Computed values

1. CaLaCo4P4 (P4/mmm, #123), neutral La-on-Co antisite defect, 40-atom host supercell, chemical potentials taken from the elemental phases: DFT (r2SCAN) E_form 3.8 eV
2. MoZnInF6 (P312, #149): TASK largest on-site spin moment 2.704 μB
3. PtSnMoS6 (P312, #149), 2D sheet, N = 2 layers: hybrid DFT (HSE06) computed direct gap Eg,dir 0.503 eV
4. Zn2SSe (Cm, #8), P replacing S (site 1 of 3), site fraction 1/9: DFT (r2SCAN) a 6.761 Å, b lattice parameter 3.904 Å, c 19.34 Å, average distance from the dopant site to its 4 nearest neighbors 2.310 Å, atomic volume change ΔΩ/Ω0 0.040 %
5. Sr2N2I (P-1), La substituting for Sr, 1 in 12: vdW-DF-cx N(E) within ~0.4 eV of EF 0.387 states/eV per atom
6. Pd2In3 (P-3m1, #164), Be replacing Pd, site fraction 1/18: hybrid DFT (HSE06) (remark: doubtful) energy of substitution 2.3 eV
7. Fr2SnI4(100) surface (I4/mmm, #139), thickness t = 12.3 Å: SCAN+rVV10 computed direct gap Eg,dir 1.405 eV
8. IrPTe(010) surface (Pca2_1, #29), thickness t = 18.2 Å: rev-vdW-DF2 computed direct gap Eg,dir 0.783 eV
9. Sc5Co4Cu(110) surface (P4/mmm, #123), thickness t = 8.7 Å: DFT (PBEsol) N(E) within ~0.2 eV of EF 0.898 states/eV per atom
10. Mg2RhAl4Ge2 (C2/m, #12), neutral Ge vacancy, 36-atom host supercell, chemical potentials taken from the elemental phases: DFT (PBEsol) E_form 1.7 eV
11. Ti2Bi(100) surface (I4/mmm, #139), thickness t = 10.2 Å: DFT-LDA N(E) within ~0.2 eV of EF 1.639 states/eV per atom
12. Zr3C2O (C2/m), N substituting for O, 1 in 6: hybrid DFT (HSE06) energy of substitution 1.8 eV